| Formula | Symmetry | System | Method | Remark | Result |
|---|---|---|---|---|---|
| a shorted capacitor of wurtzite Al0.67Sc0.33N (0001) between Pt(111) electrodes | - | 8 cation planes thick, ordered alloy with zigzag chains of the rarer cation, fcc Pt strained to fit the film, abrupt single-domain model, with Nb in place of the metal of the electrode's first plane at its top interface, polarized away from the top interface, planes counted from the interface that the polarization points away from | r2SCAN+rVV10 | not checked against measurements; an electrode reconstructed | layer-averaged cation Bader charge (cation layer 1) 2.17 e; layer-averaged cation Bader charge (cation layer 2) 2.23 e; layer-averaged cation Bader charge (cation layer 3) 2.23 e; layer-averaged cation Bader charge (cation layer 4) 2.22 e; layer-averaged cation Bader charge (cation layer 5) 2.22 e; layer-averaged cation Bader charge (cation layer 6) 2.23 e |
| Sc-doped GaN (P63mc, 2.78% of Ga sites substituted, 1.2×10²¹ cm⁻³) | - | periodic array of neutral dopants, at the undoped r2SCAN lattice, no spin-orbit coupling | r2SCAN | not checked against measurements | mean E − E_VBM of the Sc d level in the CB 4.88 eV; E_bottom(Sc d level in CB) − EV 4.53 eV; maximum energy of the Sc d band within the conduction band (VBM = 0) 5.82 eV; electron occupancy of the resonant Sc d level in the CB 0.0 %; fraction of the conduction-band Sc d level localized on Sc 49 % |
| InGaZnO4 (amorphous) | - | Ga atom (neighbours O at 1.81, 1.88, 1.90 and 2.16 Å; nearest metal Zn at 2.98 Å; 2.13 Å from the defect) at an O vacancy with one H 3.5 Å away (charge 0; as H on metal; the missing O was bonded to 1 In, 1 Ga and 2 Zn; the metals nearest to the vacant site are Zn at 1.6 Å, Ga at 2.1 Å, Zn at 2.2 Å, Zn at 2.2 Å and Zn at 3.6 Å) | LAK on r2SCAN geometries | not checked against measurements; a learned potential made the glass; the isotropic part lacks core polarization; this form is never the stable one in HSE06 | Ga-69 isotropic HFCC 178 MHz; smallest-magnitude principal component of the ⁶⁹Ga HFC tensor 141 MHz; principal ⁶⁹Ga HFCC (middle in magnitude) 144 MHz; ⁶⁹Ga hyperfine coupling Azz (largest-magnitude principal value) 249 MHz |
| the gas-phase oxidative addition MoHCp(CO)2 + HI → MoH2CpI(CO)2 | - | - | ωB97X-D3(BJ) | - | interatomic distance of the former I–H bond in the product 2.82 Å; residual I···H Mayer bond order in the product after cleavage of that bond 0.00; newly formed Mo–I bond distance in the product 2.77 Å; MBO of the newly formed Mo–I bond in the product 0.97; newly formed Mo–H bond distance in the product 1.69 Å; MBO of the newly formed Mo–H bond in the product 0.73 |
| alpha-aluminum oxide | No. 167 | aluminum vacancy adjacent to a calcium-for-aluminum substitution, charge -3, spin 1/2, about C1 symmetry, nucleus: Al with 6 O at 1.83 to 1.97 Å, part of the defect, 3.7 Å from the atom with the most spin | PBEsol on HSE06 geometries | - | quadrupole coupling constant CQ(²⁷Al) -6.67 MHz; Voronoi spin population of the atom 0.000 electrons |
| amorphous-phase GaF3 | - | ligand transfer F* + SiHCl(CH3)2 → Cl* + SiHF(CH3)2, which hands Cl to a top Ga atom (originally bonded to 5 F), 1.39 nm² cell | r2SCAN+rVV10 | one site of one small amorphous model | Cl-Ga separation at the saddle point (bond formed in the reaction) 2.24 Å; Si-F separation at the saddle point (bond formed in the reaction) 2.02 Å; silicon-chlorine distance in the transition-state geometry, for the bond that breaks 2.43 Å; fluorine-gallium distance in the transition-state geometry, for the bond that breaks 1.86 Å; minimum possible magnitude of the TS imaginary frequency 129 cm-1 |
| regular Si-O bond in the near-interface region of SiO2 on the (1-100) surface of GaN | - | 1.3 Å into the amorphous SiO2 from interface 1, total charge 0, reaction: among the atoms of Si-O + a free H atom, a step that forms O-H | LC-ωPBE + transition-state theory with a kT/h prefactor | one path at one site in one model; a more direct path may be much lower; not checked against measurements | log10 kf (kf in s⁻¹, ZPE-corrected) at 125 °C -5.8; log10 kf (kf in s⁻¹, ZPE-corrected) at 400 °C 2.1 |
| silicon carbodiimide nitride (Si2CN4) | No. 41 | niobium-for-carbon substitution, with chemical potentials relative to the elements of -2.85 eV for Nb and 0 eV for C | r2SCAN with HSE06 band edges | the host itself is unstable; the chemical potentials are unsure; not converged with the cell's size; an unsure finite-size correction; not checked against measurements | charge-state -3 formation energy (EF at the VB maximum) 16.64 eV; charge-state -4 formation energy (EF at the VB maximum) 23.16 eV; charge-state -5 formation energy (EF at the VB maximum) 28.78 eV |
| o-hafnia | No. 29 | hydrogen interstitial adjacent to a titanium-for-hafnium substitution, charge 0, spin 1/2, about C1 symmetry, nucleus: Ti with 7 O at 2.08 to 2.34 Å and 1 H at 2.30 Å, part of the defect and with the most spin | HSE06 | transition-metal guests' couplings missed their lab check; the electron may be partly the host's own; the orbital term is left out, and may be large | axial component of the ⁴⁷Ti hyperfine tensor, (A∥ − a_iso)/2 17.4 MHz |
| the reactant complex of the gas-phase oxidative addition Ir(Me-amd)(CO) + SiH2Cl2 → IrH(Me-amd)(SiHCl2)(CO) | - | singlet; Me-amd: N,N'-dimethylacetamidinate | ωB97X-D3(BJ) | - | Si-H bond length (bond that breaks during the reaction) 1.47 Å; Mayer bond order of the Si–H bond broken in the reaction 0.93; d(Ir–Si) for the bond formed by the reaction 3.57 Å; Ir-Si Mayer bond order (bond formed by the reaction) 0.04; d(Ir–H) for the bond formed by the reaction 3.07 Å; Ir-H Mayer bond order (bond formed by the reaction) 0.00 |
| gaseous W(CO)4(thf) | - | name: tetracarbonyl(tetrahydrofuran)tungsten | ωB97M-V without VV10//ωB97X-D3(BJ) | - | permanent dipole moment 10.42 D |
| parallel-plate capacitor of wurtzite-type Al0.67Sc0.33N(0001) with both W(110) plates grounded | - | 8 cation planes thick, ordered alloy with zigzag chains of the rarer cation, bcc W strained to fit the film, abrupt single-domain model, with 1 N added for each outermost cation at its top interface, polarized toward the top interface | PBEsol on r2SCAN+rVV10 geometries | the same calculation in HSE06 missed its lab check | Φn (P pointing away from the interface) 0.79 eV; n-type SBH (polarization into the interface) 1.63 eV; hole Schottky barrier height with polarization pointing away from the interface 2.11 eV; φBp at the interface where P points from the film into the electrode 1.27 eV |